Compound & Space group & System & Theory & Remark & Result \\
\hline
BaSr2Mg3O6 & C2 & - & WC & - & V/N 15.9 Å³/atom \\
Na2H4AlO4Cl & P4/nmm & neutral Cl vacancy, 48-atom cell & DD-r2SCANH & - & computed max. energy gap near EF 5.711 eV; computed E_LUMO − E_HOMO 2.532 eV; net magnetic moment of the simulation cell (spin only) 1 μB; max. atomic spin moment ms 0.033 μB \\
CrV2WN4 & P-6m2 & neutral V vacancy, 32-atom cell, from the pure elements & DFT-PBEsol & - & defect formation enthalpy ΔHf 2.97 eV \\
Cr23C6 & Fm-3m & chromium-site manganese (Mn_Cr) (3-fold site), 1 of 23 replaced & r2SCAN+rVV10 & - & electronic DOS in a window of about ±0.4 eV centered on the Fermi energy 0.802 states/eV per atom \\
CsAlBiH & P3m1 & - & hybrid DFT (HSE06) & - & V/N 30.4 Å³/atom \\
Zr2V3Pt & P63/mmc & (10-10) surface, 13.2 Å film & HSEsol & - & work function Φ 3.57 eV \\
Ag2Al & P2/m & silver-site lithium (Li_Ag) (next to 10 Ag and 2 Al), 1 of 16 replaced & r2SCAN+SOC & doubtful: it includes the strain energy of another functional's geometry & ΔE_sub -0.61 eV \\
MgCd2ZnTeS3 & Cm & - & DFT (LDA) & - & computed E_gap 0.89 eV \\
Ir4ZnSn7 & Immm & close pair & DFT (r2SCAN) & - & shortest Zn–Zn distance 3.030 Å \\
ZrB12 & Fm-3m & (001) surface, 3.7 Å film & DFT (LDA) & - & electronic DOS in a window of about ±0.2 eV centered on the Fermi energy 0.487 states/eV per atom \\
ScAgZn2(110) surface & Fm-3m & 18.0 Å thick & vdW-DF-cx & doubtful: it includes the strain energy of another functional's geometry & surface energy per unit area 1.46 J/m² \\
CdGa2HfO6 & P-3m1 & (11-20) surface, 3.4 Å film & DFT (r2SCAN) & - & surface energy per unit area 0.66 J/m² \\
Sb2Te2O7 & C2/m & - & MACE-MPA-0+D3(BJ) (machine-learned potential) & - & ΔHf -1.34 eV atom⁻¹ \\
HfSb & P213 & - & DFT (r2SCAN) & - & electronic DOS in a window of about ±0.4 eV centered on the Fermi energy 0.377 states/eV per atom; polycrystalline shear modulus in the Voigt-Reuss-Hill approximation 61.52 GPa; Hill-averaged Young's modulus 157.1 GPa; second-order elastic constant C11 230.8 GPa; second-order elastic constant C12 60.93 GPa; second-order elastic constant C44 49.47 GPa \\
MoNi2 & I4/mmm & - & DFT-PBEsol & - & V/N 12.0 Å³/atom \\
W2Ni5Pt & Fmmm & close pair & hybrid DFT (HSE06) & - & electronic DOS in a window of about ±0.4 eV centered on the Fermi energy 0.300 states/eV per atom \\
Cu2AlTeSe2(110) surface & Cmc21 & 11.9 Å thick & hybrid DFT (HSE06) & - & work function Φ 5.64 eV \\
PtAgCu8Al2 & P1 & In substituting for Ag, 1 in 4 & PET-OMAD-S (machine-learned potential) & - & ΔE_sub -0.09 eV \\
BaSrHgSn & F-43m & neutral Hg vacancy, 32-atom cell, from the pure elements & hybrid DFT (HSE06) & doubtful: it includes the strain energy of another functional's geometry & defect formation enthalpy ΔHf 0.70 eV \\
As2Se3 & C2/m & Ru substituting for As (6-fold site), 1 in 12 & rVV10 & doubtful: the moment doesn't fit the electron count, so bands are partly filled on this k-mesh & net magnetic moment of the simulation cell (spin only) 0.750 μB; max. atomic spin moment ms 0.415 μB \\
Mg4ZnGa & P4/mmm & - & DFT-PBEsol & - & bulk modulus K 45 GPa \\
Ca2Ag & P-62m & - & DFT-PBEsol & - & ΔHf -0.22 eV atom⁻¹ \\
BaLaZn2Si2(11-20) surface & P-3m1 & 6.4 Å thick & DFT (r2SCAN) & - & computed E_gap 0.00 eV \\
ordered Sn0.125Ge0.75Si0.125 & Cm & neutral silicon-site vacancy (V_Si) (next to 4 Ge), 48-site supercell, all Δμ = 0 relative to the elemental phases & DFT (LDA) & doubtful: it includes the strain energy of another functional's geometry & defect formation enthalpy ΔHf 2.54 eV \\
Mn5Si3-type Zr5Si3 & - & silicon-site indium (In_Si), 1 of 12 replaced & DFT (r2SCAN) & - & electronic DOS in a window of about ±0.4 eV centered on the Fermi energy 0.489 states/eV per atom \\
ordered Ta1.75Nb0.25N & P3m1 & neutral tantalum-site vacancy (V_Ta) (site 6 of 7), supercell size: 48 atoms & BEEF-vdW & - & electronic DOS in a window of about ±0.4 eV centered on the Fermi energy 0.435 states/eV per atom \\
WAl(110) surface & P4/nmm & 11.5 Å thick & SOGGA & - & work function Φ 4.70 eV \\
Si3Ge2C3 & C2 & - & DFT (r2SCAN) & - & polycrystalline shear modulus in the Voigt-Reuss-Hill approximation 129.8 GPa; Hill-averaged Young's modulus 306.3 GPa; ΔE_mix vs. I-42m Si5C3 and I-42m Ge5C3 29.27 meV atom⁻¹; polycrystalline Poisson's ratio ν (Hill average) 0.180; empirical Vickers hardness estimate 19.61 GPa; longitudinal sound speed in the polycrystalline material 8.929 km s⁻¹ \\
Cu4Zn4Al(100) surface & I4/mmm & 7.8 Å thick & MS-PBEl & - & work function Φ 4.12 eV \\
Li2TeI6 & - & neutral tellurium-site vacancy (V_Te) in a sheet, supercell size: 63 atoms & DFT (r2SCAN) & - & CBM depth below vacuum 5.95 eV \\
WHfS4 & C2/m & - & hybrid DFT (HSE06) & - & computed E_gap 0.00 eV \\
NpAsSe & P4/nmm & neutral arsenic-site vacancy (V_As), 24-site supercell, all Δμ = 0 relative to the elemental phases & SOGGA & doubtful: it includes the strain energy of another functional's geometry & defect formation enthalpy ΔHf 1.80 eV \\